First-principles data

| formula | space group | case | method | formation energy per atom [eV/atom] |
|---|---|---|---|---|
| CeNi2Ge2 | #139 | - | r2SCAN meta-GGA | -0.69 |
| TiRe4OsN2 | P3m1 | - | GGA-PBEsol | -0.52 |
| CsPd3Pb5 | #191 | NM calculation | r2SCAN+rVV10 | -0.24 |
| Bi2CdO6 | P-31m | - | r2SCAN+rVV10 | -1.02 |
| Ba2Cu3TaO6 | #193 | - | r2SCAN meta-GGA | -2.16 |
| LiAlSe2 | #33 | - | r2SCAN meta-GGA | -1.26 |
| K2Na2WO5 | #15 | - | r2SCAN meta-GGA | -2.13 |
| ordered NbO2Br0.5Cl0.5 | #2 | - | r2SCAN+rVV10 | -2.45 |